A substitutional N impurity at the O site (NO) in 3R-AgScO₂ was studied in r2SCAN with HSE06 band edges, where its zero phonon line (electron capture at charge 0) equals 2.36 eV, its relaxation energy (electron capture at charge 0) equals 0.72 eV, its mean phonon energy (electron capture at charge 0) equals 54 meV, its lower bound on the Huang Rhys factor (electron capture at charge 0) equals 13.4, its classical barrier to nonradiative capture (electron capture at charge 0) equals 0.93 eV and its emission peak if radiative (electron capture at charge 0) equals 1.64 eV.
Within r2SCAN with HSE06 band edges, P on Si's site in La3CuSiS7 (space group P63) is found to have a transition level above valence band (+1/-1) of 2.06 eV and a transition level below conduction band (+1/-1) of 0.61 eV.
Within HSE06, antisite Cd on the S sublattice (CdS) in ordered Mg₀.₈Cd₀.₂S (space group I4̄m2, #119) (crystallographic site 4f, (x, y, z) = (0, 0.5, 0.05)) is found to have a transition level above valence band (+3/+2) of 0.25 eV, a transition level below conduction band (+3/+2) of 3.49 eV, a transition level above valence band (+2/+1) of 2.25 eV, a transition level below conduction band (+2/+1) of 1.49 eV, a transition level above valence band (+1/0) of 2.51 eV and a transition level below conduction band (+1/0) of 1.23 eV.
Within HSE06, the (101) Ta₂Co₂AlSb surface (space group I4̄2d, #122) (terminated by TaSb over Co and TaAl, from the bulk band edges) is found to have an ionization potential of 4.79 eV.